compound; case; functional; remark; harmonic wavenumber (intensity-weighted mean) [cm-1]
α-cristobalite SiO2(101) surface with 4.9 single silanol groups per nm²; band of the antisymmetric C-H stretch of CH3 bonded to Si (4 modes per cell) at the reacting site after the step O-H* + SiMe3(OEt) → O-SiMe2(OEt)* + CH4, 1.6 nm² supercell; PBEsol; "such values missed their lab check in r2SCAN+rVV10; the product may have lower forms"; 3043